First-principles data

| Formula | Symmetry | System | Method | Remark | Result |
|---|---|---|---|---|---|
| YbPt₂B | P6₂22 | neutral ytterbium vacancy (V_Yb), 36-atom cell | rev-vdW-DF2 | - | mean density of states in a window of roughly ±0.4 eV centred on EF 0.387 states/eV per atom |
| TiMo | Pmmn | (010) face, 8.9 Å film | GGA-PBEsol | - | theoretical band gap 0.00 eV |
| ZrTa₂MoS₈ | Pmm2 | neutral sulfur vacancy (V_S) (next to 2 Mo and 1 Ta), 24-atom cell | r2SCAN+rVV10 | doubtful | mean density of states in a window of roughly ±0.4 eV centred on EF 0.314 states/eV per atom; net spin magnetization integrated over the cell 2.191 μ_B |
| SrAu2AgZn2 | P-3m1 | (11-20) surface, 8.9 Å film | HISS+SOC | - | theoretical band gap 0.00 eV |
| La₆IrCoPt₂ | R3 | yttrium at the lanthanum position (Y_La) (site 2 of 2), 1 in 24 | HSE | - | mean density of states in a window of roughly ±0.4 eV centred on EF 0.628 states/eV per atom |
| TiSi3C4 | Amm2 | V substituting for Ti, 1 in 6 | GGA-PBEsol | - | substitution energy 0.91 eV |
| Zr₃MoAl₂N₂ | P3m1 | - | GGA-PBEsol | without LO-TO splitting | highest optical phonon frequency at Γ 554 cm^-1 |
| Ag₂BrCl₃ | Pm | free-standing 2D crystal, 1 layer | rVV10 | - | ΔHf -0.42 eV/atom |